With r2SCAN, we obtain for an O atom (bonded to 3 In at 2.06 to 2.13 Å) in glassy InGaZnO4 (quenched sample no. 7, free of defects) (remark: such values missed their lab check; a learned potential made the glass; the sign means little, as η is near 1) a quadrupole coupling C_Q of ¹⁷O of 4.79 MHz and a field-gradient asymmetry η of 0.91.